Simulation summary

tetragonal PuI4O12 (space group P42/n, #86) by r2SCAN+rVV10 => site-resolved magnetic moment (Pu) 3.64 Bohr magnetons
orthorhombic ZnLa4Ge3 (space group Pmm2, #25) by r2SCAN => site-resolved magnetic moment (Zn) 0.06 Bohr magnetons